First-principles data

1. CrMoN₄V₂ (P3̄m1, trigonal), P3̄m1 configuration, 9% heteroatomic pairs: AM05 (remark: doubtful: it includes the strain energy of another functional's geometry) energy relative to the P3m1 ordering with 9% unlike pairs -0.528 meV/atom